Computed values

We ran r2SCAN meta-GGA on Gd2RuAl3 [P63/mmc] and found that its absolute value of the nuclear quadrupole coupling constant of ruthenium is 8.36 MHz, its highest Ru NQR frequency is 2.51 MHz, its main component Vzz of the EFG tensor at Al is -2.17 ×10²¹ V/m², its EFG asymmetry parameter η at the Al site is 0.08, its absolute value of the nuclear quadrupole coupling constant of aluminum is 7.68 MHz and its highest Al NQR frequency is 2.30 MHz.

When CaAtCl [C2/m, no. 12] is calculated with r2SCAN+rVV10, the calculated direct gap Eg^dir is 4.05 eV, the calculated fundamental gap including spin–orbit effects is 3.35 eV and the calculated SOC-corrected minimum direct gap is 3.42 eV.

When ScCsGeS3 [P21/m, no. 11] is calculated with r2SCAN+rVV10, the absolute value of the nuclear quadrupole coupling constant of scandium is 1.81 MHz, the highest Sc NQR frequency is 0.372 MHz, the main component Vzz of the EFG tensor at Ge is -9.99 ×10²¹ V/m², the EFG asymmetry parameter η at the Ge site is 0.23, the absolute value of the nuclear quadrupole coupling constant of germanium is 47.3 MHz and the highest Ge NQR frequency is 7.86 MHz.

When the strontium aluminum silicide SrAlSi [P63/mmc, no. 194] is calculated with r2SCAN meta-GGA, the aluminum 3p occupation number per atom is 2.5, the aluminum 3p band centre (filled states only, Fermi level at zero) is -3.18 eV, the silicon 3p occupation number per atom is 3.5 and the silicon 3p band centre (filled states only, Fermi level at zero) is -2.98 eV.